Task: estimate the ωB97X-D3(BJ) result for the transition state for gas-phase ligand exchange between Mo(CH2CHCH2)4 and AlH3 to give MoH(CH2CHCH2)3 and AlH2(CH2CHCH2) (step 1 of 2 along the singlet reaction coordinate).
Answer: Al-C distance (bond that the reaction forms) 2.25 Å and Al-C Mayer bond order (bond that the reaction forms) 0.51

Q: What does ωB97X-D3(BJ) give for the reactant complex of the gas-phase protolysis Al(CH3CH(CH3)O)(CH3)(OH) + H2O → Al(CH3CH(CH3)O)(OH)2 + CH4 (in the singlet electronic state)?
A: The Al-C distance (bond that the reaction breaks) is 1.96 Å, the Al-C Mayer bond order (bond that the reaction breaks) is 1.08, the H-O distance (bond that the reaction breaks) is 0.97 Å, the H-O Mayer bond order (bond that the reaction breaks) is 0.95, the Al-O distance (bond that the reaction forms) is 2.01 Å and the Al-O Mayer bond order (bond that the reaction forms) is 0.50.

Task: estimate the ωB97X-D3(BJ) result for the gas-phase protolysis AlH(C2H5)2 + H2 → AlH2(C2H5) + C2H6.
Answer: Al-C distance (reacting bond in the first reactant) 1.96 Å, Al-C Mayer bond order (reacting bond in the first reactant) 1.03, Hirshfeld charge on the Al in the first reactant 0.54 e, H-H distance (reacting bond in the second reactant) 0.76 Å and H-H Mayer bond order (reacting bond in the second reactant) 1.00

Task: estimate the ωB97X-D3(BJ) result for the gas-phase insertion Al(CH3CH(CH3)O)(CH3)2 + GeH2 → Al(CH3CH(CH3)O)(GeH2CH3)(CH3).
Answer: Al-C distance (reacting bond in the first reactant) 1.95 Å, Al-C Mayer bond order (reacting bond in the first reactant) 1.08 and Hirshfeld charge on the Al in the first reactant 0.61 e

Task: estimate the ωB97X-D3(BJ) result for the gas-phase reaction Al(CH3CH(CH3)O)(CH3)F + HF → Al(CH3CH(CH3)O)F2 + CH4.
Answer: Al-C distance (reacting bond in the first reactant) 1.93 Å, Al-C Mayer bond order (reacting bond in the first reactant) 1.13, Hirshfeld charge on the Al in the first reactant 0.67 e, H-F distance (reacting bond in the second reactant) 0.93 Å and H-F Mayer bond order (reacting bond in the second reactant) 0.97

Q: What does ωB97X-D3(BJ) give for the reactant complex of the gas-phase ligand exchange TiCpCl3 + AlCl3 → TiCl4 + AlCpCl2 (singlet)?
A: The Al-C distance (bond that the reaction forms) is 3.69 Å and the Al-C Mayer bond order (bond that the reaction forms) is 0.00.

Q: What does ωB97X-D3(BJ) give for the transition state of the gas-phase ligand exchange Pt(CH2CHCH2)2 + AlH3 → PtH(CH2CHCH2) + AlH2(CH2CHCH2) (singlet path, step 1 of 2)?
A: The Al-C distance (bond that the reaction forms) is 2.25 Å and the Al-C Mayer bond order (bond that the reaction forms) is 0.60.

Q: What does ωB97X-D3(BJ) give for the vapor-phase ligand metathesis of Al(CH3)2Cl with GeH4 giving AlH(CH3)Cl and GeH3CH3?
A: The Al-C distance (reacting bond in the first reactant) is 1.94 Å, the Al-C Mayer bond order (reacting bond in the first reactant) is 1.10, the Hirshfeld charge on the Al in the first reactant is 0.58 e, the Ge-H distance (reacting bond in the second reactant) is 1.53 Å, the Ge-H Mayer bond order (reacting bond in the second reactant) is 0.96 and the Hirshfeld charge on the Ge in the second reactant is 0.24 e.

Q: What does ωB97X-D3(BJ) give for the reactant complex of the gas-phase reaction Al(CH3)3 + HOSiH2OSiH2OH → Al(OSiH2OSiH2OH)(CH3)2 + CH4 (singlet; path: direct proton transfer from the second OH; second reactant: a molecular model of a pair of neighbouring silanols; surface modeled: silica)?
A: The Al-C distance (bond that the reaction breaks) is 1.99 Å, the Al-C Mayer bond order (bond that the reaction breaks) is 0.99, the H-O distance (bond that the reaction breaks) is 0.97 Å, the Al-O distance (bond that the reaction forms) is 2.02 Å, the Al-O Mayer bond order (bond that the reaction forms) is 0.42 and the H-C distance (bond that the reaction forms) is 2.29 Å.